compound & system & method & remark & E_IS − [E(neutral passivated site) + E(H2, gas)] [eV] & transition-state energy E_TS referenced to the isolated neutral passivated dangling bond and H2(g) [eV] & E_FS relative to isolated neutral passivated site + H2(g) [eV] \\
\hline
a Si dangling bond (backed by three C) near the interface of nitrided SiO2 on the polar faces of 4H-SiC & 0.7 Å into the 4H-SiC from interface 1, the Si face, (0001), of 4H-SiC against nitrided SiO2, total charge 0, reaction: Si-H + H′2 → Si-H′ + HH′ & HISS & one path at one site in one model; the same calculation in HSE06 missed its lab check & 0.32 & 2.93 & 0.32 \\